FeCuZn3 in P21/m; r²SCAN; Fe 3d orbital occupancy per atom: 6.9; Fe 3d-band center vs. E_F (occupied states): -2.64 eV; Cu 3d orbital occupancy per atom: 9.8; Cu 3d-band center vs. E_F (occupied states): -3.44 eV; Zn 3d orbital occupancy per atom: 10; Zn 3d-band center vs. E_F (occupied states): -7.76 eV
YVFe4 in F-43m; r²SCAN; Y 4d orbital occupancy per atom: 2.6; Y 4d-band center vs. E_F (occupied states): -2.54 eV; V 3d orbital occupancy per atom: 3.8; V 3d-band center vs. E_F (occupied states): -2.03 eV; Fe 3d orbital occupancy per atom: 6.8; Fe 3d-band center vs. E_F (occupied states): -2.62 eV
CaPt4Ga2Al in R-3m; r²SCAN; Pt 5d orbital occupancy per atom: 9.1; Pt 5d-band center vs. E_F (occupied states): -3.65 eV; Ga 4s orbital occupancy per atom: 1.2; Ga 4s-band center vs. E_F (occupied states): -7.11 eV; Ga 4p orbital occupancy per atom: 2.3; Ga 4p-band center vs. E_F (occupied states): -3.69 eV
C18H20Br2N4O6 in P-1; r2SCAN+rVV10; N 2p orbital occupancy per atom: 3.7; nitrogen 2p band centre (filled states only, valence band top at zero): -4.97 eV; Br 4p orbital occupancy per atom: 5.0; bromine 4p band centre (filled states only, valence band top at zero): -2.26 eV
ScCo5P3 in Pnma; r²SCAN; Sc 3d orbital occupancy per atom: 2.1; Sc 3d-band center vs. E_F (occupied states): -3.00 eV; Co 3d orbital occupancy per atom: 7.9; Co 3d-band center vs. E_F (occupied states): -2.32 eV; P 3p orbital occupancy per atom: 3.8; P 3p-band center vs. E_F (occupied states): -5.57 eV
ScAs in P63/mmc; r²SCAN; Sc 3d orbital occupancy per atom: 1.7; As 4s orbital occupancy per atom: 1.6; As 4s-band center vs. E_F (occupied states): -10.67 eV; As 4p orbital occupancy per atom: 4.1; As 4p-band center vs. E_F (occupied states): -2.61 eV
Ta3Nb4Au2 in C2/m; r²SCAN; Ta 5d orbital occupancy per atom: 4.0; Ta 5d-band center vs. E_F (occupied states): -2.02 eV; Nb 4d orbital occupancy per atom: 4.3; Nb 4d-band center vs. E_F (occupied states): -1.99 eV; Au 5d orbital occupancy per atom: 9.4; Au 5d-band center vs. E_F (occupied states): -5.62 eV
Fe7Ge4 in P-6m2; r²SCAN; Fe 3d orbital occupancy per atom: 6.8; Fe 3d-band center vs. E_F (occupied states): -2.70 eV; Ge 4s orbital occupancy per atom: 1.5; Ge 4s-band center vs. E_F (occupied states): -9.65 eV; Ge 4p orbital occupancy per atom: 3.2; Ge 4p-band center vs. E_F (occupied states): -4.18 eV
YAgTe2O8 in I-4; r²SCAN; Te 5p orbital occupancy per atom: 1.3; tellurium 5p band centre (filled states only, valence band top at zero): -6.09 eV; O 2p orbital occupancy per atom: 5.0; oxygen 2p band centre (filled states only, valence band top at zero): -3.63 eV
La2Ni4SnAs3 in P-4m2; r²SCAN; Sn 5s orbital occupancy per atom: 1.4; Sn 5s-band center vs. E_F (occupied states): -7.78 eV; Sn 5p orbital occupancy per atom: 2.7; Sn 5p-band center vs. E_F (occupied states): -3.53 eV; As 4s orbital occupancy per atom: 1.6; As 4s-band center vs. E_F (occupied states): -11.68 eV
YPdGe2 in R-3m; r²SCAN; Y 4d orbital occupancy per atom: 2.2; Y 4d-band center vs. E_F (occupied states): -2.90 eV; Pd 4d orbital occupancy per atom: 9.2; Pd 4d-band center vs. E_F (occupied states): -4.08 eV; Ge 4s orbital occupancy per atom: 1.4; Ge 4s-band center vs. E_F (occupied states): -9.16 eV
ordered Hf0.75Ti0.25O2 in P-1; r²SCAN; Hf 5d orbital occupancy per atom: 1.7; hafnium 5d band centre (filled states only, valence band top at zero): -3.43 eV; Ti 3d orbital occupancy per atom: 1.9; titanium 3d band centre (filled states only, valence band top at zero): -3.17 eV; O 2p orbital occupancy per atom: 4.9; oxygen 2p band centre (filled states only, valence band top at zero): -2.42 eV